| Compound | Method | Remark | Result |
|---|---|---|---|
| breakdown of CH$_{3}$C(O)CHC(O)O already adsorbed on copper (111) into CH$_{3}$C(CH)O* and CO$_{2}$* | harmonic transition-state theory on r2SCAN+rVV10//rev-vdW-DF2 | the same calculation in rev-vdW-DF2 missed its lab check on barriers | log10(k$_{1}$/s⁻¹), forward step, T = 200 °C 4.9; log10(k$_{1}$/s⁻¹), forward step, T = 300 °C 6.5; log10(k$_{1}$/s⁻¹), forward step, T = 400 °C 7.6; log10 k$_{b}$ (s⁻¹ per site, unit coverages) at 300 °C 6.8 |
| the reaction SiCl2I2* → SiClI2* + Cl* on Si-terminated hexagonal MoSi2(10-11) | harmonic transition-state theory on optB88-vdW//rev-vdW-DF2 | the same calculation in rev-vdW-DF2 missed its lab check on barriers; an earlier saddle may be higher | log10(k$_{1}$/s⁻¹), forward step, T = 200 °C 8.1; log10(k$_{1}$/s⁻¹), forward step, T = 300 °C 9.0; log10(k$_{1}$/s⁻¹), forward step, T = 400 °C 9.6; log10 of the reaction probability per gas-surface collision at 300 °C -2.0 |